DFT results

r²SCAN+rVV10 run on hydroxylated monoclinic HfO2(-111) (2.3 terminal OH and 2.3 bridging OH per nm²) with adsorbed HfI4, adsorbed without dissociation, 0.76/nm² (remark: at best metastable, as a reacted form is lower in r2SCAN+rVV10; a bond of the surface opens) finished: shortest adsorbate–surface I–Hf distance = 3.10 Å, shortest adsorbate–surface Hf–O distance = 1.89 Å, largest adsorption-induced change in Hf-I bond length = 0.234 Å
rev-vdW-DF2 run on single-atom I adsorbate on the mixed Hf+N termination of HfN(100) (remark: the program warned about an electronic state) finished: shortest I-Hf distance (adsorbate I, surface Hf) = 2.88 Å